We ran LDA on Mg2ZnS2Se (I4mm) and found that its hole effective mass m_h* harmonically averaged over directions is 0.534 m₀.
We ran PBEsol on Cu2Rh3Lu3Mg (Amm2) (-1.6% isotropic strain within the (001) plane) and found that its density of electronic states g(E) within roughly 0.2 eV on either side of the Fermi level is 0.413 states/eV per atom, its elastic strain energy is 4.574 meV atom⁻¹ and its mean in-plane stress (negative in compression) is -2.641 GPa.
We ran HSE06 on HfAc2N2Se2 (I4/mmm) and found that its strong-absorption edge at α = 10 × 10⁴ cm⁻¹ is 3.467 eV, its optical reflectivity at a wavelength of 589 nm is 23.71 %, its index of refraction at 589 nm is 2.898, its extinction coefficient k at 589 nm is 0.013, its index of refraction at 193 nm is 2.800 and its extinction coefficient k at 193 nm is 1.806.
We ran PBEsol on GaPd3Ca2 (R-3m) and found that its ΔE_f is -0.79 eV per atom.
When PdCaSi (P21/c) is calculated with MACE-MPA-0 (machine-learned potential), the G_H is 33.80 GPa, the Hill Young's modulus E_H is 85.32 GPa, the VRH Poisson's ratio is 0.262, the polycrystalline longitudinal elastic wave velocity v_l is 4.641 km s⁻¹, the transverse sound velocity v_t of the polycrystalline aggregate is 2.635 km s⁻¹ and the Debye temperature Θ_D from the average sound velocity is 322.1 K.
We ran r2SCAN on Sc2B3N5 (I-4m2) and found that its density ρ is 3.651 g/cm^3, its average nearest-neighbor distance is 1.758 Å, its unit cell dimension a is 2.831 Å, its lattice parameter c is 21.84 Å and its mean distance between the scandium site and the 4 closest atoms is 2.022 Å.
When In4Ni8Ti2ScZr (I4/mmm) (fixed ZrScTi2Ni8Al4 cell) is calculated with PBEsol, the density of electronic states g(E) within roughly 0.4 eV on either side of the Fermi level is 0.666 states/eV per atom.
When In6NiCoPd4 (I4/mmm) is calculated with r2SCAN, the density ρ is 10.16 g/cm^3, the average nearest-neighbor distance is 2.775 Å, the unit cell dimension a is 4.533 Å, the lattice parameter c is 19.61 Å and the mean distance between the cobalt site and the 8 closest atoms is 2.741 Å.
When Ti3SSe3Te2 (P3m1) is calculated with r2SCAN-L, the density of electronic states g(E) within roughly 0.2 eV on either side of the Fermi level is 0.369 states/eV per atom.
We ran r2SCAN+D3(BJ)-ATM on ZnSrC2O6 (R-3) and found that its V/N is 11.5 Å^3/atom.
We ran vdW-DF-C09 on C24H12Cl6 (P-1) and found that its conduction-band effective mass is 2.21 m₀.
We ran r2SCAN on MnGa6 (Cmcm) and found that its density of electronic states g(E) within roughly 0.4 eV on either side of the Fermi level is 0.273 states/eV per atom.
We ran HSE06 on Y2As (P4/nmm) and found that its bulk modulus B_0 is 72 GPa.
When Pu (γ, orthorhombic, Fddd) is measured, the band gap is 0 eV (metallic, no gap). When Pu (I4/mmm) is calculated with AM05, the calculated band gap is 0.00 eV.
We ran r2SCAN+rVV10 on CrSn2Te6 (C2/m) and found that its V/N is 29.6 Å^3/atom.
When MnNi2In3 (P4/mmm) is calculated with r2SCAN, the calculated band gap is 0.00 eV.
When V2Sc (P6/mmm) is calculated with WC, the density of electronic states g(E) within roughly 0.2 eV on either side of the Fermi level is 1.041 states/eV per atom and the avg. Fermi velocity v_F is 2.671 10⁵ m/s.
We ran r2SCAN-L on Ru2Al3 (I4/mmm) (-0.75% uniaxial strain along [100]) and found that its V/N is 13.5 Å^3/atom.
When Al4Pd5Lu (P4/mmm) is calculated with r2SCAN (remark: doubtful), the density of electronic states g(E) within roughly 0.2 eV on either side of the Fermi level is 0.361 states/eV per atom.
We ran EAM (force field) on Au5Co (P4/mmm) and found that its bulk modulus B_0 is 172 GPa.
When W5S6 (P-31c) is calculated with SevenNet-l3i5 (machine-learned potential) (remark: without LO-TO splitting), the highest phonon wavenumber at q = 0 (without LO–TO splitting) is 476 cm^-1.
We ran PBEsol on HgCd2Se3 (P3m1) and found that its V/N is 28.5 Å^3/atom.
When AlGaInSb3 (I4mm) is calculated with r2SCAN-L, the ΔE_f is 0.00 eV per atom.
When TiTa2C (Cmmm) is calculated with r2SCAN, the ΔE_f is -0.42 eV per atom.
We ran SevenNet-l3i5 (machine-learned potential) on CdBH5 (C2/c) and found that its V/N is 10.8 Å^3/atom.
When SrMg3PbN4 (Cm) is calculated with HSE06, the calculated band gap is 1.36 eV.
We ran LDA on HfTl2MgTe4 (P42/mcm) and found that its calculated band gap is 0.00 eV.
When Ag2Pd3 (P4/mmm) ((001) plane strained biaxially by +2%, remaining dimensions unchanged) is calculated with EAM (force field), the elastic strain energy is 11.51 meV atom⁻¹ and the mean in-plane stress (negative in compression) is 5.552 GPa.
We ran r2SCAN on Cu2SnSiCl12 (P-1) and found that its ΔE_f is -0.88 eV per atom.
When HfMnC (P-62m) (-1.6% biaxial strain in the (0001) plane) is calculated with OFR2, the density of electronic states g(E) within roughly 0.2 eV on either side of the Fermi level is 0.528 states/eV per atom.
We ran r2SCAN on Cr2Nb2TaN5 (Imm2) (pressure: 10 GPa) and found that its total magnetic moment per atom is 0.50 μ_B/atom.
We ran rVV10 on C6H13ClN2 (Cmc21) (remark: without LO-TO splitting) and found that its highest phonon wavenumber at q = 0 (without LO–TO splitting) is 3070 cm^-1.